DFT results

α-cristobalite SiO₂(101) surface with 4.9 single silanol groups per nm², band of the Si-O stretch of OH bonded to Si (mixed with the bend of OH bonded to Si; motion of the slab's own bonds; 9 modes per cell) at the reacting site before the step O-SiMe3* + AlCl3 → O-AlCl2* + SiMe3Cl (earlier: SiMe3(NMe2) binds at O-H and loses NMe2 as HNMe2), 1.6 nm² cell by r²SCAN+rVV10 (remark: such values missed their lab check in r2SCAN+rVV10) -> harmonic wavenumber (intensity-weighted mean) 921 cm-1, harmonic wavenumber with D in place of H 889 cm-1